Computed values

formula & space group & system & method & remark & energy of substitution [eV] \\
\hline
cadmium silicon phosphide chalcopyrite & - & nickel substituting for silicon (Ni$_{\mathrm{Si}}$), on 1 of 8 sublattice sites & TM & doubtful: it includes the strain energy of another functional's geometry & 2.14 \\
cobalt metagermanate & C2/c, no. 15 & gallium substituting for germanium (Ga$_{\mathrm{Ge}}$), on 1 of 8 sublattice sites & PBEsol & - & -0.73 \\
antifluorite lithium oxide & - & aluminum substituting for lithium (Al$_{\mathrm{Li}}$), on 1 of 32 sublattice sites & MS1 & doubtful: it includes the strain energy of another functional's geometry & 5.84 \\
Pt$_3$Al & Pm$\bar{3}$m, no. 221 & gallium substituting for aluminum (Ga$_{\mathrm{Al}}$), on 1 of 8 sublattice sites & r²SCAN+SOC & doubtful: it includes the strain energy of another functional's geometry & 1.04 \\
Hf$_2$PdCu & P4/mmm, no. 123 & molybdenum substituting for hafnium (Mo$_{\mathrm{Hf}}$), on 1 of 16 sublattice sites & r²SCAN & - & 0.88 \\
In$_4$AlAs$_4$Sb & I$\bar{4}$m2, no. 119 & gallium substituting for aluminum (Ga$_{\mathrm{Al}}$), on 1 of 5 sublattice sites & HSE06 & doubtful: it includes the strain energy of another functional's geometry & 0.37 \\
Cu$_5$In & P$\bar{6}$2m, no. 189 & cadmium substituting for indium (Cd$_{\mathrm{In}}$), on 1 of 6 sublattice sites & PBEsol & doubtful & 0.14 \\
CuTi$_2$Sb$_3$ & P$\bar{4}$m2, no. 115 & arsenic substituting for antimony (As$_{\mathrm{Sb}}$) (5-fold site), on 1 of 12 sublattice sites & HSE06 & - & -0.31 \\
ScNi2Ge2 & I4/mmm & Y substituting for Sc, 1 in 5 & N12 & doubtful: it includes the strain energy of another functional's geometry & -0.49 \\
Y$_3$Mn$_2$Ni$_7$ & C2/m, no. 12 & rhenium substituting for manganese (Re$_{\mathrm{Mn}}$), on 1 of 6 sublattice sites & r²SCAN & doubtful & 0.94 \\
baddeleyite titanium dioxide & - & lutetium substituting for titanium (Lu$_{\mathrm{Ti}}$), on 1 of 8 sublattice sites & HSE06 & doubtful: it includes the strain energy of another functional's geometry & 2.54 \\
Sr4Zn & I4/mmm & Li substituting for Zn, 1 in 5 & PET-OMat-S (machine-learned potential) & - & 0.56 \\
molybdenum triboride & R$\bar{3}$m, no. 166 & phosphorus substituting for boron (P$_{\mathrm{B}}$), on 1 of 24 sublattice sites & TM & doubtful: it includes the strain energy of another functional's geometry & 1.85 \\
hexagonal Ga2S3 & P61 & Te substituting for Ga (site 1 of 2), 1 in 12 & PBEsol+D3(BJ) & doubtful: it includes the strain energy of another functional's geometry & 3.01 \\
HfZr$_3$Sn$_2$N$_2$ & P3m1, no. 156 & titanium substituting for zirconium (Ti$_{\mathrm{Zr}}$) (site 1 of 3), on 1 of 12 sublattice sites & MS0 & doubtful: it includes the strain energy of another functional's geometry & 0.29 \\
Ti$_6$Co$_5$Cu & Immm, no. 71 & zinc substituting for cobalt (Zn$_{\mathrm{Co}}$) (site 2 of 3), on 1 of 10 sublattice sites & MACE-MPA-0 (machine-learned potential) & - & 0.64 \\